First-principles data

Task: estimate the Stillinger-Weber (force field) result for Cd₂STe (Pmn2₁, #31).
Answer: frequency of the lowest Γ-point optical mode (negative values denote imaginary frequencies) 60.69 cm⁻¹

Q: What does MACE-MPA-0 (machine-learned potential) give for Ni₂CuAl (I4/mmm, #139)?
A: The frequency of the lowest Γ-point optical mode (negative values denote imaginary frequencies) is 170.3 cm⁻¹.

Task: estimate the r2SCAN result for Sn6STe5 (P-3m1).
Answer: frequency of the lowest Γ-point optical mode (negative values denote imaginary frequencies) -66.66 cm⁻¹

Task: estimate the v2-sregTM result for Ba₂RuZnO₆ (Fm3̄m, #225) (remark: not the ground state).
Answer: DOS within ~0.2 eV of EF 0.502 states/eV per atom, spin polarization around the Fermi energy 99.71 % and largest single-site spin moment (m_max) 1.285 μ_B

Q: What does HSE06 give for Sc₃Co₂Ga (P4/mmm, #123)?
A: The V/N is 17.3 Å³ per atom.

Q: What does r2SCAN give for Na₂YInO₄ (P2/m, #10) (remark: doubtful)?
A: The hole conductivity effective mass (directional harmonic mean) is 1.403 m0.

Task: estimate the r2SCAN result for Mg2La2Cu2Si3Ge (C2) (on the lattice of Mg2La2Ag2Si3Ge).
Answer: DOS within ~0.2 eV of EF 0.419 states/eV per atom

Task: estimate the BLYP result for Ti₂IrNiCu₂Al₂ (P4̄m2, #115).
Answer: DOS within ~0.2 eV of EF 0.661 states/eV per atom

Q: What does LDA give for LiBeP (P4/nmm) (+1.5% uniaxial strain along [001])?
A: The electron effective mass is 0.29 m0.

Q: What does HISS give for ZnGaAlSO₃ (P1, #1)?
A: The calculated E_gap is 4.61 eV.

Task: estimate the r2SCAN result for YZrAs (P4/nmm).
Answer: heat of formation -1.15 eV/atom

Q: What does PBEsol give for Na₂Ga₂TeSe₃ (C2, #5)?
A: The frequency of the lowest Γ-point optical mode (negative values denote imaginary frequencies) is 41.33 cm⁻¹, the average high-frequency dielectric constant is 6.015 and the n_avg (long-wavelength limit, mean over directions) is 2.453.

Task: estimate the HSE06 result for sodium hexafluorotantalate (P4₂/mcm, #132).
Answer: calculated E_gap 8.29 eV

Q: What does LDA give for Sr2As (I4/mmm)?
A: The calculated E_gap is 0.00 eV.

Task: estimate the rVV10 result for Pt₄S₅Te₃ (P3m1, #156).
Answer: K0 44 GPa

Task: estimate the OFR2 result for Heusler TiPd₂Sn (Fm3̄m, #225).
Answer: DOS within ~0.2 eV of EF 0.604 states/eV per atom and mean carrier speed at the Fermi energy 3.601 10⁵ m/s